{"formula": "PdAg2", "case": "(001) film, about 9 Å thick ({110} on the underlying cubic axes), with Au for the outermost Ag", "xc": "GGA-PBE", "mean distance to the nearest neighbour [Å]": 2.820, "height between the outermost atoms [Å]": 7.077, "distance from a replaced site to the nearest atom of the rest of the film [Å]": 2.817}